First-principles data

amorphous InGaZnO4 (cooled at 270 K/ps), O atom (bonded to 1 In, 1 Ga and 2 Zn; 2.41 Å from the defect) at an O vacancy (charge +2; the missing O was bonded to 2 In and 2 Zn; nearest metals Zn at 1.6 Å, Zn at 1.9 Å, In at 2.5 Å, In at 2.6 Å and Ga at 3.0 Å) by r2SCAN (remark: such values missed their lab check; a learned potential made the glass; includes a lasting rearrangement of the glass) → ¹⁷O C_Q -1.80 MHz, quadrupolar asymmetry 0.15
amorphous indium gallium zinc oxide with an atomic ratio of In:Ga:Zn = 3:1:1, O atom (bonded to 3 In and 1 Zn at 1.97 to 2.51 Å), defect-free quenched configuration #1 by HSE06 on r²SCAN geometries (remark: such values missed their lab check; a learned potential made the glass; the sign means little, as η is near 1) → ¹⁷O C_Q 2.63 MHz
amorphous In-Ga-Zn oxide (In:Ga:Zn = 4:2:3), O atom (bonded to 1 In and 2 Ga; 3.54 Å from the defect) at an O vacancy holding one H (charge -1; as H on metal; the missing O was bonded to 3 In; nearest metals In at 1.4 Å, In at 2.1 Å, In at 2.3 Å, Zn at 2.9 Å and Zn at 3.3 Å) by r2SCAN (remark: such values missed their lab check; a learned potential made the glass; it may ionize in a larger cell; metals trap two of the electrons, and in HSE06 such forms are almost never as stable as charge +1) → ¹⁷O C_Q 5.40 MHz, quadrupolar asymmetry 0.18
amorphous In-Zn-O with In:Zn = 1:5, O atom (bonded to 1 In and 3 Zn at 1.94 to 2.42 Å), defect-free quenched configuration #1 by r²SCAN with semicore states (remark: such values missed their lab check; a learned potential made the glass) → ¹⁷O C_Q 3.93 MHz